According to GGA-PBEsol, Zr2TiAu (P42/mmc) has a ΔH_f of -0.35 eV per atom.
At the GGA-PBEsol level, Ge3Si6C (R3m) shows a ΔH_f of 0.22 eV per atom.
At the DFT-LDA level, Sc₂Se₂Te (Immm, #71) (remark: doubtful: the gap is so narrow that the bands may be inverted) shows a hole conductivity effective mass (directional harmonic mean) of 0.197 m_0.
At the DFT-LDA level, IORb₃ (Pm3̄m, #221) shows a volume of 31.5 Å^3/atom.
At the PET-MAD-S 1.6 (machine-learned potential) level, intermetallic Zn₂GaAl₂ (I4/mmm, #139) shows an isotropic shear modulus μ (Hill approximation) of 9.15 GPa, a Young's modulus (Voigt–Reuss–Hill average) of 26.23 GPa, a c11 of 80.89 GPa, a c12 of 75.20 GPa, a c13 of 35.90 GPa and a c33 of 136.0 GPa.
At the PET-MAD-S 1.6 (machine-learned potential) level, Y₂ScInN₄ (yttrium scandium indium nitride) (P4/mmm, #123) shows a minimum optical phonon frequency ω_min at the Γ point (imaginary modes negative) of -81.18 cm-1.
At the r²SCAN level, TaZrWSi₆ (tantalum zirconium tungsten silicide) (Fmm2, #42) shows a ΔH_f of -0.31 eV per atom.
In the lab, unstrained CuGaTe2 (chalcopyrite, I-42d) shows a band gap of 1.23 eV. According to HSE, chalcopyrite copper gallium telluride (uniaxial strain ∥ [100]: +1%) has a calculated E_g (direct) of 1.305 eV, a strain energy per atom of 0.410 meV/atom and a uniaxial normal stress (compression negative) of 0.479 GPa.
According to r²SCAN, SrAuP (P-6m2) (remark: without LO-TO splitting) has a highest Γ-point phonon frequency of 217 cm-1.
At the r2SCAN+rVV10 level, CuAl5 (P-62m) shows a density of states within about 0.2 eV of the Fermi energy of 0.372 states/eV per atom.
At the rVV10 level, MoVTe₄ (molybdenum vanadium telluride) (P6̄m2, #187) shows a maximum site-projected spin moment of 1.008 μB.
According to r²SCAN, cesium strontium bromide (Pnma, #62) has a volume of 39.2 Å^3/atom.